DFT results

vacant O site in a stack of non-crystalline HfO₂ between W(110) contacts, site in the amorphous HfO₂ film with 4 Hf bonds, 4.1 Å from the electrode's outermost plane at interface 1, 8.8×10¹³ cm⁻² by r2SCAN meta-GGA (remark: one site in one model; includes a wider rearrangement of the stack; only its sign was checked against measurements) -> shift of the electron barrier (positive if the effective work function rises) -0.28 eV
F on O's site in a stack of amorphous HfO2 and amorphous SiO2 between TiN(001) electrodes with 1.7 more O per nm², site 2.1 Å from the electrode's outer plane (interface 1, amorphous HfO₂), 2 Hf + 1 Ti neighbours, 8.6×10¹³ /cm² by r2SCAN meta-GGA (remark: one site in one model; only its sign was checked against measurements) -> shift of the electron barrier (positive if the effective work function rises) -0.17 eV
vacant O site in a stack of non-crystalline Al₂O₃ between Mo(110) contacts, at interface 1, 1.1 Å away from the last atomic plane of the electrode, bonded to 1×Al and 3×Mo, 8.9×10¹³ cm⁻² by r2SCAN meta-GGA (remark: one site in one model; only its sign was checked against measurements) -> shift of the electron barrier (positive if the effective work function rises) 0.06 eV
oxygen vacancy in a TaN(001)/a-Al₂O₃/TaN(001) electrode stack, at interface 1, 1.9 Å away from the last atomic plane of the electrode, bonded to 2×Al and 1×Ta, 8.0×10¹³ cm⁻² by GGA-PBEsol (remark: one site in one model; includes a wider rearrangement of the stack; another form of the defect shifts it differently; only its sign was checked against measurements) -> shift of the electron barrier (positive if the effective work function rises) 0.32 eV